Formula  System  Method  Remark  Drude effective mass in the c direction of the dopant-free host with the same number of electrons in rigid bands [m_e]  in-plane (⊥ c) electron optical mass for the rigid-band host at equal carrier concentration [m_e]
2H-MoTe2 (space group P63/mmc) with I replacing 1% of the Te atoms (2.6×10²⁰ cm⁻³)  layered bulk, neutral dopants in a periodic supercell, undoped r2SCAN+rVV10 lattice parameters, without SOC  LAK on r2SCAN+rVV10 geometries  the same calculation in HSE06 missed its lab check  0.565  0.574
Si3Ge (P-4m2) doped with 1.9×10²⁰ cm⁻³ phosphorus (0.521% of the Si sites)  ordered-alloy host, neutral dopant superlattice, 4 Si nearest neighbors, lattice fixed at the undoped r2SCAN value, -42m site, without SOC  r2SCAN  the same calculation in HSE06 missed its lab check; another form is close in energy, and other methods may prefer it  0.311  0.581